Calculated properties

| Formula | Symmetry | Case | measured | Method | Remark | Result |
|---|---|---|---|---|---|---|
| ordered Mg₀.₇₅Zn₀.₂₅O (100) | P4/nmm | 7.5 Å thin film | - | rVV10 | doubtful: it includes the strain energy of another functional's geometry | surface energy per unit area 2.22 J/m2 |
| LiTlSe2 | I-42d | - | - | evGW0@r²SCAN | - | calculated largest gap near EF 1.628 eV; calculated energy gap between occupied and unoccupied states 1.628 eV |
| GaAl₃N₂P₂ (010) | Cm | 6.9 Å thin film | - | DFT (r2SCAN) | - | surface energy per unit area 0.45 J/m2 |
| MgSiO₃ (magnesium metasilicate) | Cm | - | MgSiO3 (enstatite, Pbca): Poisson's ratio 0.22, Debye temperature 731 K (from elastic constants, from room-temperature mean sound velocity); MgSiO3 (perovskite, Pnma): shear modulus 175 GPa (298 K), longitudinal speed of sound 11.1 km/s (298 K), transverse speed of sound 6.69 km/s (298 K, isotropic average); MgSiO3 (phase not stated): Young's modulus 90 GPa (ceramic) | DFT (PBEsol) | - | arithmetic mean of the Voigt and Reuss shear moduli 38.13 GPa; E_Hill 99.26 GPa; Voigt-Reuss-Hill Poisson ratio ν_VRH 0.302; isotropic aggregate VP 6.316 km s⁻¹; vt (polycrystal) 3.366 km s⁻¹; Debye temperature (elastic) 521.3 K |